DFT results

Task: estimate the r2SCAN ΔSCF result for P on Si's site next to P on Si's site in Si2N2O in Cmc21 (charge -2, atom: P with 1 O at 1.70 Å and 1 N at 1.83 Å, part of the defect) (remark: such values missed their lab check, which had only other elements).
Answer: P 2p core-level binding energy shift relative to substitutional P on the Si site in charge state +1 -7.49 eV, initial-state contribution to the P 2p core-level shift relative to substitutional P on the Si site in charge state +1 -6.98 eV and final-state screening term in ΔE$_{B}$(P 2p) relative to P_Si(q = +1) -0.51 eV